{"formula": "non-crystalline SiO2 with 4.1 surface OH groups per square nanometer", "case": "tetrakis(tert-butoxo)hafnium adsorbed on a full inhibitor layer of bis(dimethylamino)dimethylsilane (bound by SiMe2(NMe2)2 + H* → SiC4H12N* + C2H7N; 2.1 per nm²), less one molecule per cell,, 1.45 nm² cell", "xc": "transition-state theory on HSE06-D3(BJ)//r²SCAN+rVV10", "remark": "not checked against measurements; crowded by its periodic images; one patch of a glass that a learned potential made; the reference layer relaxed to a lower form; the slab has a lower form; with estimated vibrations", "molecular desorption activation energy from the local Arrhenius slope at 250 °C [eV]": 1.01, "log10 k_des (k_des in s⁻¹) for desorption of the intact molecule at 150 °C": 8.8, "log10 k_des (k_des in s⁻¹) for desorption of the intact molecule at 250 °C": 11.1, "log10 k_des (k_des in s⁻¹) for desorption of the intact molecule at 350 °C": 12.6}